Crystal  Case  Theory  Remark  Result
adsorbed Al(CH₃CH(CH₂)CH₃)2 on the aluminum-terminated (100) surface of RuAl  -  optB88-vdW//rev-vdW-DF2  the same calculation in rev-vdW-DF2 missed its lab check  formation energy (against Al(s), CH4(g) and H2(g)) 4.13 eV
bare TiN(100)  surface N atom (bonded to 5 Ti, and to C of the adsorbate; 0.1 Å below the adsorbate-free surface's top heavy atom) beside intact adsorbed CO2, coverage 0.86 per nm²  RPBE ΔSCF on r²SCAN+rVV10 geometries  its lab check passed, but had no case like this  core-level N 1s binding energy (from the Fermi level, calibrated to one measured line) 397.80 eV; core-level N 1s binding-energy shift (relative to the substrate's own line) 0.58 eV
gaseous Ru(MeCp)  name: (methylcyclopentadienyl)ruthenium  B2GP-PLYP-D3(BJ)//ωB97X-D3(BJ)  not checked against measurements; a ground state's spin is unsure  adiabatic electron affinity 0.50 eV; anion vertical detachment energy 0.48 eV
N at the Σ9 (221)[1-10] symmetric tilt grain boundary in fcc Ir  interstitial, 4.51 solute atoms per nm²  LAK + Landauer transport  the same calculation in r2SCAN missed its lab check on pure metals' clean boundaries; may not be converged  specific resistance added to the clean boundary's 0.098 fΩ m²; specific resistance 0.772 fΩ m²; mean electron reflection probability 59.8 %; Landauer conductance per area 0.7741 ×10¹⁵ S/m²